Simulation summary

Cu_Al substitution at the Σ5 (310)[001] STGB in Cu3Au-type Al3Sc, 0.95 solute atoms per nm² by PBEsol (remark: not checked against measurements) => segregation energy from the same sort of site in bulk Al3Sc (negative if bound) (most stable site) -0.65 eV